AlN, layered hexagonal, buckling suppressed by constraint, cation-site dopants Be (4.17%) and Hf (4.17%), σ = 0, single SQS configuration, Al₄₄Be₂Hf₂N₄₈ | PBEsol (remark: not checked against measurements) | energy relative to the wurtzite phase: 166.4 meV per formula unit
the aqueous cleavage of the Si-O bond of Si(OSiH3)2(OH)-OH (a cluster model of SiO2) by HF with H3O⁺, 3 further explicit waters, etchant at 1 mol/L, its parts already together, an alternative to the lowest path found, associative path | ωB97M-V/C-PCM//B3LYP-D4 (remark: this method missed its lab check) | Gibbs energy barrier at 25 °C (largest rise from the reactants or any minimum reached first): 80.1 kJ/mol
TaN [P-6m2], Si on Ta's site | optB86b-vdW on r2SCAN geometries (remark: not checked against measurements) | solution energy (against bulk Si and bulk Ta): 3.94 eV
model native oxide of Cu: Cu₂O(100), bridging OH coverage 5.6 per nm², reaction O-H* + Hf(NMe2)4 → O-Hf(NMe2)3* + HNMe2 (Hf(NMe2)4 = tetrakis(dimethylamido)hafnium) at a full inhibitor layer of 3-hexyne (bound by hexyne + H* → C6H11*; 2.8 per nm²), less one molecule per cell,, at a gas pressure of 10 Pa, in a 1.43 nm² simulation cell | transition-state theory on r2SCAN+rVV10 (remark: not checked against measurements; with estimated vibrations) | log10 of the net rate per site in s⁻¹, ignoring competing reactions (150 °C): -3.6 | log10 of the net rate per site in s⁻¹, ignoring competing reactions (250 °C): -4.2 | log10 of the net rate per site in s⁻¹, ignoring competing reactions (350 °C): -4.6